First-principles data

- triclinic Ba3Hf3As2P4 [No. 2]: DFT-PBEsol incompressibility 75 GPa
- trigonal Sr2NiCu3Si2(11-20) slab [No. 156], 8.1 Å thick film: DFT-HSE06 electronic DOS in a window of about ±0.2 eV centered on the Fermi energy 0.304 states/eV per atom
- Ta3TiVC5 [R3m], neutral Ta vacancy (site 2 of 3), 40-atom cell: mBEEF (remark: doubtful: the cells may differ in a second way, such as a distortion that only some of them made, so their differences needn't come from the stated change) electronic DOS in a window of about ±0.4 eV centered on the Fermi energy 0.314 states/eV per atom
- Cu2HgSiS4 [I-42m]: PET-OMAD-S (machine-learned potential) E_f -0.4 eV atom⁻¹
- cubic Co4InO8(001) slab [No. 216], 12.2 Å thick film: LDA+U electronic DOS in a window of about ±0.2 eV centered on the Fermi energy 0.312 states/eV per atom, electron spin polarization in an energy window around EF 70.76 %, largest on-site spin moment 1.442 μ_B
- tetragonal Cr2InS4 [No. 141], tin dopant on a chromium site (Sn_Cr), sublattice concentration 1/8: N12 electronic DOS in a window of about ±0.4 eV centered on the Fermi energy 0.483 states/eV per atom, electron spin polarization in an energy window around EF -22.13 %, total spin magnetic moment of the cell 18.43 μ_B, largest on-site spin moment 2.683 μ_B
- tetragonal Ca9In4(101) slab [No. 87], 9.8 Å thick film: DFT-HSE06 calculated electronic band gap 0.0 eV
- hexagonal Y2ZrIr3 [No. 194]: DFT-PBEsol electronic DOS in a window of about ±0.4 eV centered on the Fermi energy 0.620 states/eV per atom, GH 48.01 GPa, Young's modulus E in the Hill approximation 131.5 GPa, single-crystal elastic constant C11 271.9 GPa, single-crystal elastic constant C12 94.23 GPa, single-crystal elastic constant C13 123.1 GPa